Crystal & Symmetry & System & Method & DOS within ~0.4 eV of EF [states/eV per atom] \\
\hline
YGeBi & Cmcm & neutral Y vacancy, 30-atom cell & LDA & 0.404 \\
Nb6RhAu & Pm-3 & Hf substituting for Nb, 1 in 24 & optB88-vdW & 1.007 \\